{"formula": "Be4Au3Pd", "sg": "R3", "case": "pair: Au Pd", "xc": "PET-MAD, in a cluster expansion on structures that the potential relaxed and DFT didn't", "remark": "not scaled to DFT", "degree of antisite disorder at T = 1000 K from an ML-potential cluster expansion rescaled to DFT [%]": 74.9, "energy of ordering from an MLFF-trained cluster expansion scaled to density functional theory [meV/atom]": 2}